DFT results

diamond cubic Si, Au–Na defect pair (Au_Si–Na_i), net spin 0 μB at charge 0 and 1 μB at charge -1, in a metastable form at charge 0 by DFT-r2SCAN (remark: the spin is unsure; a lower electronic state was found; such values missed their lab check) -> emission width at 0 K (electron capture at charge 0) 0.07 eV
amorphous InGaZnO_x (In/Ga/Zn molar ratio 1/3/6), Zn atom (bonded to 4 O at 1.92 to 2.11 Å) (the lower in coupling of 2 such), defect-free, quenched sample 7 by DFT-r2SCAN (remark: such values missed their lab check; a learned potential made the glass) -> quadrupole coupling C_Q of ⁶⁷Zn 28.0 MHz, field-gradient asymmetry η 0.89